Calculated properties

## cubic Sn3P4 (space group P-43m, #215), +1.6% biaxial strain in the (111) plane
DD-RSH-CAM results
E_onset (α = 10 μm⁻¹): 1.903 eV
R(589 nm): 39.48 %
real refractive index (589 nm): 4.232
extinction coefficient at 589 nm: 0.773
real refractive index (193 nm): 1.368
extinction coefficient at 193 nm: 2.589

## tetragonal CaBeO2 (space group I-42d, #122), +1.5% biaxial strain in the (001) plane, other dimensions held
PBEsol results
E_onset (α = 10 μm⁻¹): 5.515 eV
R(589 nm): 10.96 %
real refractive index (589 nm): 1.990
extinction coefficient at 589 nm: 0.000
real refractive index (193 nm): 2.529
extinction coefficient at 193 nm: 0.784

## orthorhombic Ag2AsOF5 (space group Imm2, #44), -1% biaxial strain in the (001) plane
r2SCAN results
E_onset (α = 10 μm⁻¹): 5.752 eV
R(589 nm): 5.568 %
real refractive index (589 nm): 1.617
extinction coefficient at 589 nm: 0.028
real refractive index (193 nm): 1.756
extinction coefficient at 193 nm: 0.252

## monoclinic Cu2B2S3Se (space group Pc, #7)
PBEsol results
E_onset (α = 10 μm⁻¹): 2.725 eV
R(589 nm): 30.93 %
real refractive index (589 nm): 3.506
extinction coefficient at 589 nm: 0.035
real refractive index (193 nm): 2.717
extinction coefficient at 193 nm: 1.587

## BeMnSe2 (space group I-42d)
HSE06 results
E_onset (α = 10 μm⁻¹): 3.717 eV
R(589 nm): 18.47 %
real refractive index (589 nm): 2.507
extinction coefficient at 589 nm: 0.000
real refractive index (193 nm): 2.427
extinction coefficient at 193 nm: 1.234

## tetragonal MgK2Cl2I2 (space group I4/mmm, #139), at 2 GPa
GW (G₀W₀@PBEsol) results
E_onset (α = 10 μm⁻¹): 7.321 eV
R(589 nm): 7.431 %
real refractive index (589 nm): 1.750
extinction coefficient at 589 nm: 0.000
real refractive index (193 nm): 2.133
extinction coefficient at 193 nm: 0.058

## Sn3CdS4 (space group P-43m)
TASK results
E_onset (α = 10 μm⁻¹): 2.446 eV
R(589 nm): 24.81 %
real refractive index (589 nm): 2.960
extinction coefficient at 589 nm: 0.254
real refractive index (193 nm): 1.693
extinction coefficient at 193 nm: 1.782

## orthorhombic Al4Ga4P5As3 (space group Pmm2, #25), at 2 GPa
PBEsol+D3(BJ) results
E_onset (α = 10 μm⁻¹): 2.688 eV
R(589 nm): 33.00 %
real refractive index (589 nm): 3.698
extinction coefficient at 589 nm: 0.078
real refractive index (193 nm): 1.286
extinction coefficient at 193 nm: 2.843

## triclinic InSeO3H (space group P-1, #2)
r2SCAN results
E_onset (α = 10 μm⁻¹): 3.920 eV
R(589 nm): 12.77 %
real refractive index (589 nm): 2.112
extinction coefficient at 589 nm: 0.000
real refractive index (193 nm): 2.278
extinction coefficient at 193 nm: 1.016

## monoclinic Rb2GeBr3Cl2I (space group Cm, #8), Cm order with 50% unlike pairs
PBEsol results
E_onset (α = 10 μm⁻¹): 4.739 eV
R(589 nm): 11.73 %
real refractive index (589 nm): 1.978
extinction coefficient at 589 nm: 0.308
real refractive index (193 nm): 2.252
extinction coefficient at 193 nm: 1.044

## hexagonal bismuth(III) fluoride (space group P6_3/mmc, #194), at 10 GPa
BEEF-vdW results
E_onset (α = 10 μm⁻¹): 5.752 eV
R(589 nm): 11.05 %
real refractive index (589 nm): 1.996
extinction coefficient at 589 nm: 0.000
real refractive index (193 nm): 2.821
extinction coefficient at 193 nm: 1.137
experiment: BiF3 (phase not stated) at ambient pressure: refractive index = 1.74 (at 589 nm)

## MgCu2SiTe3S (space group Pc)
PBEsol results
E_onset (α = 10 μm⁻¹): 1.942 eV
R(589 nm): 35.63 %
real refractive index (589 nm): 3.823
extinction coefficient at 589 nm: 0.705
real refractive index (193 nm): 1.656
extinction coefficient at 193 nm: 2.162